First-principles data

Sc2AlP [Cmcm] | HISS | DOS within ~0.2 eV of E<sub>F</sub> 0.273 states/eV per atom
B19 WIr [Pmma], -1.5% biaxial strain in the (100) plane | WC | DOS within ~0.2 eV of E<sub>F</sub> 0.592 states/eV per atom | mean Fermi speed 6.074 10⁵ m/s
Cu<sub>3</sub>Sr<sub>2</sub>Ge [R-3m, No. 166], in the unit cell of Sr<sub>2</sub>Pd<sub>3</sub>Ge | HISS | DOS within ~0.2 eV of E<sub>F</sub> 0.370 states/eV per atom
Ti<sub>4</sub>PAsBiSb [P2/m, No. 10] | DFT (r2SCAN) | DOS within ~0.2 eV of E<sub>F</sub> 0.632 states/eV per atom
In2AlGaN3Sb [Cm] | hybrid DFT (HSE06) (remark: doubtful) | DOS within ~0.2 eV of E<sub>F</sub> 0.161 states/eV per atom
CuSrAsF [P4/nmm, No. 129] | MS-PBEl | DOS within ~0.2 eV of E<sub>F</sub> 0.339 states/eV per atom
NbTi<sub>5</sub> [P-62m, No. 189] | DFT (PBEsol) | DOS within ~0.2 eV of E<sub>F</sub> 1.500 states/eV per atom
Al<sub>5</sub>Ta [Cm, No. 8] | GAM | DOS within ~0.2 eV of E<sub>F</sub> 0.358 states/eV per atom
GaNiFeMn [F-43m, No. 216] | hybrid DFT (HSE06) | DOS within ~0.2 eV of E<sub>F</sub> 0.860 states/eV per atom | spin polarization ratio near the Fermi energy -70.51 %
RuV<sub>5</sub>Si<sub>2</sub> [P-4m2, No. 115] | r²SCAN+SOC | DOS within ~0.2 eV of E<sub>F</sub> 0.480 states/eV per atom
Nb<sub>3</sub>V<sub>2</sub>N<sub>5</sub> [P-6m2, No. 187], in the unit cell of Ta<sub>2</sub>Nb<sub>3</sub>N<sub>5</sub> | DFT (PBEsol) | DOS within ~0.2 eV of E<sub>F</sub> 0.164 states/eV per atom
AgPtMg<sub>6</sub> [I4/mmm, No. 139] | BLYP | DOS within ~0.2 eV of E<sub>F</sub> 0.308 states/eV per atom
TiHf<sub>2</sub>Mg [P4/mmm, No. 123] | hybrid DFT (HSE06) | DOS within ~0.2 eV of E<sub>F</sub> 0.577 states/eV per atom | mean Fermi speed 2.974 10⁵ m/s | isotropic shear modulus μ (Hill approximation) 52.62 GPa | aggregate Young's modulus Y (VRH) 129.6 GPa | C<sub>11</sub> 170.9 GPa | C<sub>12</sub> 39.90 GPa
MoSi2-type Au2Al [I4/mmm], +0.5% biaxial strain in the (001) plane | WC | DOS within ~0.2 eV of E<sub>F</sub> 0.243 states/eV per atom | mean Fermi speed 11.48 10⁵ m/s
CuPdTi [I4mm, No. 107] | hybrid DFT (HSE06) | DOS within ~0.2 eV of E<sub>F</sub> 0.353 states/eV per atom | mean Fermi speed 4.727 10⁵ m/s
MoRu2 [Cmcm] | HISS+SOC | DOS within ~0.2 eV of E<sub>F</sub> 0.681 states/eV per atom